[DFT (r2SCAN)] amorphous In-Zn oxide (In:Zn = 1:5), Zn atom (bonded to 4 O; 2.02 Å from the defect) at an O vacancy (charge +2; the missing O was bonded to 1 In and 3 Zn; nearest metals Zn at 2.0 Å, Zn at 2.2 Å, Zn at 2.5 Å, In at 2.6 Å and In at 3.3 Å) (remark: such values missed their lab check; a learned potential made the glass): C_Q (e²qQ/h) of ⁶⁷Zn = 26.3 MHz, η_Q = 0.64
[HSE06 on r²SCAN geometries] amorphous 2:3:1 indium-gallium-zinc oxide, Zn atom (with a share of the trapped electrons; neighbours O at 2.00, 2.01 and 2.13 Å; nearest metal Ga at 2.45 Å; 1.63 Å from the defect) at an O vacancy (charge 0; the missing O was bonded to 2 In, 1 Ga and 1 Zn; nearest metals Zn at 1.6 Å, Ga at 1.7 Å, In at 2.4 Å, In at 2.6 Å and In at 3.5 Å) (remark: such values missed their lab check; a learned potential made the glass): C_Q (e²qQ/h) of ⁶⁷Zn = 23.4 MHz, η_Q = 0.60
[LAK on r²SCAN geometries] amorphous In-Ga-Zn oxide (In:Ga:Zn = 1:3:6), Zn atom (bonded to 4 O; 3.54 Å from the defect) at an O vacancy holding one H (charge -1; as H on metal; the missing O was bonded to 1 In, 1 Ga and 2 Zn; nearest metals Zn at 1.9 Å, Zn at 2.0 Å, Ga at 2.0 Å, In at 2.2 Å and Zn at 2.8 Å) (remark: such values missed their lab check; a learned potential made the glass; it may ionize in a larger cell; metals trap two of the electrons, and in HSE06 such forms are almost never as stable as charge +1): C_Q (e²qQ/h) of ⁶⁷Zn = 12.4 MHz
[DFT (r2SCAN)] a-GaZnO (Ga:Zn = 1:5), Zn atom (bonded to 3 O; 3.48 Å from the defect) at an O vacancy (charge +2; the missing O was bonded to 2 Ga and 1 Zn; nearest metals Ga at 2.1 Å, Zn at 2.6 Å, Zn at 3.0 Å, Ga at 3.3 Å and Zn at 3.4 Å) (remark: such values missed their lab check; a learned potential made the glass; the sign means little, as η is near 1): C_Q (e²qQ/h) of ⁶⁷Zn = 39.6 MHz, η_Q = 0.94
[DFT (r2SCAN)] a-InZnO (In:Zn = 1:1), Zn atom (bonded to 4 O; 3.74 Å from the defect) at an O vacancy holding one H (charge -1; as H on metal; the missing O was bonded to 1 In and 2 Zn; nearest metals Zn at 1.7 Å, Zn at 1.9 Å, In at 2.1 Å, Zn at 3.3 Å and Zn at 3.5 Å) (remark: such values missed their lab check; a learned potential made the glass; it may ionize in a larger cell; metals trap two of the electrons, and in HSE06 such forms are almost never as stable as charge +1): C_Q (e²qQ/h) of ⁶⁷Zn = 26.0 MHz, η_Q = 0.81
[LAK on r²SCAN geometries] amorphous In-Ga-Zn oxide (In:Ga:Zn = 2:1:3), Zn atom (bonded to 4 O; to 5 O without the defect; 3.29 Å from the defect) at an O vacancy (charge +2; the missing O was bonded to 1 In and 3 Zn; nearest metals Zn at 1.9 Å, Zn at 2.1 Å, In at 2.5 Å, Zn at 2.6 Å and Zn at 3.1 Å) (remark: such values missed their lab check; a learned potential made the glass): C_Q (e²qQ/h) of ⁶⁷Zn = -25.3 MHz
[DFT (r2SCAN)] a-InZnO (In:Zn = 1:3), Zn atom (neighbours O at 1.93, 1.98, 2.02 and 2.04 Å; nearest metal Zn at 2.91 Å; 2.23 Å from the defect) at interstitial H (charge +1; as a hydroxyl; nearest metals Zn at 2.2 Å, Zn at 2.5 Å, In at 2.7 Å, In at 2.8 Å and Zn at 2.8 Å) (remark: such values missed their lab check; a learned potential made the glass): C_Q (e²qQ/h) of ⁶⁷Zn = 16.3 MHz, η_Q = 0.40
[HSE06 on r²SCAN geometries] amorphous 2:1:2 indium-gallium-zinc oxide, Zn atom (bonded to 4 O at 1.87 to 2.17 Å), defect-free, melt-quenched sample 6 (remark: such values missed their lab check; a learned potential made the glass): C_Q (e²qQ/h) of ⁶⁷Zn = 33.7 MHz
[LAK on r²SCAN geometries] a-GaZnO (Ga:Zn = 1:2), Zn atom (bonded to 3 O; to 4 O without the defect; 2.80 Å from the defect) at an O vacancy holding two H (charge +2; as one H on metal and a hydroxyl; the missing O was bonded to 1 Ga and 3 Zn; nearest metals Ga at 1.7 Å, Zn at 2.3 Å, Zn at 2.8 Å, Zn at 3.0 Å and Zn at 3.4 Å) (remark: such values missed their lab check; a learned potential made the glass): C_Q (e²qQ/h) of ⁶⁷Zn = 49.7 MHz
[DFT (r2SCAN)] amorphous 5:1:6 indium-gallium-zinc oxide, Zn atom (bonded to 4 O; 2.43 Å from the defect) at interstitial H (charge -1; as a hydroxyl; nearest metals Zn at 2.4 Å, Zn at 2.4 Å, In at 2.6 Å, In at 2.7 Å and Ga at 3.1 Å) (remark: such values missed their lab check; a learned potential made the glass; it may ionize in a larger cell; metals trap two of the electrons, and in HSE06 such forms are almost never as stable as charge +1): C_Q (e²qQ/h) of ⁶⁷Zn = -16.3 MHz, η_Q = 0.30
[DFT (r2SCAN)] amorphous In-Ga-Zn oxide (In:Ga:Zn = 1:1:2), Zn atom (bonded to 4 O; to 3 O without the defect; 3.65 Å from the defect) at an O vacancy (charge +2; the missing O was bonded to 4 Zn; nearest metals Zn at 2.2 Å, Zn at 2.5 Å, Zn at 2.6 Å, Ga at 3.3 Å and Ga at 3.6 Å) (remark: such values missed their lab check; a learned potential made the glass; the sign means little, as η is near 1): C_Q (e²qQ/h) of ⁶⁷Zn = 32.4 MHz, η_Q = 0.95
[HSE06 on r²SCAN geometries] a-GaZnO (Ga:Zn = 1:1), Zn atom (bonded to 4 O; 3.70 Å from the defect) at an O vacancy with one H 2.8 Å away (charge -1; as H on metal; the missing O was bonded to 2 Ga and 1 Zn; the metals nearest to the vacant site are Ga at 1.5 Å, Zn at 1.9 Å, Ga at 2.1 Å, Zn at 3.3 Å and Ga at 3.4 Å) (remark: such values missed their lab check; a learned potential made the glass; metals trap two of the electrons): C_Q (e²qQ/h) of ⁶⁷Zn = 24.4 MHz
[DFT (r2SCAN)] amorphous 1:1:4 indium-gallium-zinc oxide, Zn atom (neighbours O at 1.91 and 1.93 Å; H at 1.64 Å; nearest metal Zn at 2.57 Å; 1.64 Å from the defect) at an O vacancy with one H 2.9 Å away (charge -1; as H on metal; the missing O was bonded to 4 Zn; the metals nearest to the vacant site are Zn at 1.1 Å, Zn at 1.6 Å, Zn at 2.2 Å, Zn at 3.2 Å and Zn at 3.3 Å) (remark: such values missed their lab check; a learned potential made the glass; metals trap two of the electrons, and in HSE06 such forms are almost never as stable as charge +1; includes a lasting rearrangement of the glass): C_Q (e²qQ/h) of ⁶⁷Zn = 33.2 MHz, η_Q = 0.06
[HSE06 on r²SCAN geometries] a-GaZnO (Ga:Zn = 2:1), Zn atom (bonded to 5 O; to 3 O without the defect; 2.54 Å from the defect) at an O vacancy (charge +2; the missing O was bonded to 2 Ga and 1 Zn; nearest metals Ga at 1.9 Å, Ga at 2.2 Å, Zn at 2.5 Å, Ga at 3.4 Å and Ga at 3.5 Å) (remark: such values missed their lab check; a learned potential made the glass): C_Q (e²qQ/h) of ⁶⁷Zn = 19.6 MHz
[DFT (r2SCAN)] amorphous 1:4:1 indium-gallium-zinc oxide, Zn atom (bonded to 3 O; to 4 O without the defect; 3.62 Å from the defect) at interstitial H (charge -1; as H on metal; nearest metals Zn at 1.8 Å, In at 1.9 Å, Ga at 2.9 Å, Zn at 2.9 Å and In at 3.1 Å) (remark: such values missed their lab check; a learned potential made the glass; usually not the lowest form at this charge): C_Q (e²qQ/h) of ⁶⁷Zn = -46.6 MHz, η_Q = 0.62
[HSE06 on r²SCAN geometries] amorphous 3:1:1 indium-gallium-zinc oxide, Zn atom (bonded to 4 O; 3.98 Å from the defect) at an O vacancy (charge +2; the missing O was bonded to 3 In and 1 Zn; nearest metals In at 2.5 Å, In at 2.6 Å, Zn at 2.7 Å, In at 2.9 Å and In at 3.4 Å) (remark: such values missed their lab check; a learned potential made the glass): C_Q (e²qQ/h) of ⁶⁷Zn = 19.3 MHz
[HSE06 on r²SCAN geometries] a-InZnO (In:Zn = 1:2), Zn atom (bonded to 4 O at 1.94 to 2.06 Å), defect-free, melt-quenched sample 5 (remark: such values missed their lab check; a learned potential made the glass): C_Q (e²qQ/h) of ⁶⁷Zn = 38.8 MHz
[DFT (r2SCAN)] amorphous 1:2:1 indium-gallium-zinc oxide, Zn atom (bonded to 4 O; 3.80 Å from the defect) at an O vacancy with one H 3.5 Å away (charge -1; as H on metal; the missing O was bonded to 1 In and 2 Ga; the metals nearest to the vacant site are In at 1.5 Å, Ga at 1.7 Å, In at 2.6 Å, Ga at 2.9 Å and Ga at 3.2 Å) (remark: such values missed their lab check; a learned potential made the glass; metals trap two of the electrons, and in HSE06 such forms are almost never as stable as charge +1): C_Q (e²qQ/h) of ⁶⁷Zn = -12.9 MHz, η_Q = 0.17
[LAK on r²SCAN geometries] a-GaZnO (Ga:Zn = 5:1), Zn atom (bonded to 5 O; 2.81 Å from the defect) at an O vacancy holding two H (charge +2; as one H on metal and a hydroxyl; the missing O was bonded to 3 Ga; nearest metals Ga at 1.9 Å, Ga at 2.0 Å, Ga at 2.1 Å, Zn at 3.0 Å and Ga at 3.1 Å) (remark: such values missed their lab check; a learned potential made the glass): C_Q (e²qQ/h) of ⁶⁷Zn = -8.6 MHz
[LAK on r²SCAN geometries] amorphous 1:3:2 indium-gallium-zinc oxide, Zn atom (bonded to 4 O; 2.92 Å from the defect) at an O vacancy (charge +2; the missing O was bonded to 1 In and 2 Ga; nearest metals Ga at 2.4 Å, In at 2.5 Å, Ga at 2.5 Å, Zn at 2.9 Å and Zn at 3.3 Å) (remark: such values missed their lab check; a learned potential made the glass): C_Q (e²qQ/h) of ⁶⁷Zn = 10.4 MHz
[DFT (r2SCAN)] amorphous InGaZnO4 generated with a cooling rate of 3 K/ps, Zn atom (bonded to 5 O at 2.00 to 2.24 Å), defect-free, melt-quenched sample 6 (remark: such values missed their lab check; a learned potential made the glass): C_Q (e²qQ/h) of ⁶⁷Zn = -11.4 MHz, η_Q = 0.36
[DFT (r2SCAN)] a-InZnO (In:Zn = 5:1), Zn atom (bonded to 5 O at 1.96 to 2.15 Å), defect-free, melt-quenched sample 6 (remark: such values missed their lab check; a learned potential made the glass; the sign means little, as η is near 1): C_Q (e²qQ/h) of ⁶⁷Zn = 10.1 MHz, η_Q = 0.93